First-principles data

1. orthorhombic Cd3Zn2Se2Te3 (Imm2, #44), under biaxial strain of +2% in the (010) plane, other dimensions fixed: HSE06 softest optical mode frequency at q = 0 (negative if unstable) 33.62 1/cm
2. tetragonal KMnSe2 (I-4m2, #119), fixed KMnTe2 cell: PET-OMat-S (machine-learned potential) softest optical mode frequency at q = 0 (negative if unstable) 29.69 1/cm
3. trigonal CdSbP (P3m1, #156): rVV10 bulk modulus B0 39 GPa
4. tetragonal Rh2PdAuNi4Ge4 (I4mm, #107), ε_biax = -0.8% in the (001) plane: HSEsol mean atomic volume 12.8 Å^3/atom
5. orthorhombic PdSbAs (Pmn21, #31): SevenNet-0 (machine-learned potential) (remark: doubtful: it relaxed to a cell whose proportions differ from the given one's by over 8%) mean atomic volume 21.8 Å^3/atom
6. Mg5Li (P-62m): LAK E_form -0.03 eV atom⁻¹
7. ScTiN (P-6m2), on the lattice of ScZrN: HSE06 mean density of states in a window of roughly ±0.2 eV centred on EF 0.259 states/eV per atom
8. tetragonal Pb3HgSe4 (P4/mmm, #123): GFN1-xTB (tight binding) second-order elastic constant C44 18.58 GPa, Poisson's ratio (Hill) 0.288, isotropic aggregate VP 3.951 km/s, vt (polycrystal) 2.156 km/s, θD^el 243.4 K
9. orthorhombic Si2Ge3C (Imm2, #44), at 10 GPa: LDA (remark: without LO-TO splitting) highest optical phonon frequency at Γ 713 1/cm
10. rhombohedral FeAsF6 (R-3, #148): r2SCAN (remark: not the ground state) E_form -2.28 eV atom⁻¹
11. RbLiCdF6 (P312): HSE03 (remark: without LO-TO splitting) highest optical phonon frequency at Γ 450 1/cm
12. LuSc2In2N5 (Imm2): PET-OMat-S (machine-learned potential) mean atomic volume 12.5 Å^3/atom